Computed values

r2SCAN, of the electrons alone, at long wavelengths gives Rb₂LiGaF₆ in No. 166 an optical refractive index of 1.464 and a birefringence of 0.001. r2SCAN, of the electrons alone, at long wavelengths predicts that KLi(NO₃)₂ in No. 81 has an optical refractive index of 1.435 and a birefringence of 0.045. r2SCAN, of the electrons alone predicts that 2H-NaTaS₂ has an optical refractive index of 3.181. r2SCAN, of the electrons alone, at long wavelengths predicts that NiP₂ in No. 148 has an optical refractive index of 4.973 and a birefringence of 0.722. r2SCAN, of the electrons alone, at long wavelengths predicts that PbCeV₂O₈ in No. 119 has an optical refractive index of 2.506 and a birefringence of 0.207. r2SCAN, of the electrons alone, at long wavelengths gives CaAl₂S₄ in No. 82 an optical refractive index of 2.078 and a birefringence of 0.049. r2SCAN, of the electrons alone, at long wavelengths gives Ca₂GaGeN in No. 11 an optical refractive index of 3.380 and a birefringence of 0.900. r2SCAN, of the electrons alone, at long wavelengths gives NdBiO₄ in No. 15 an optical refractive index of 2.284 and a birefringence of 0.172.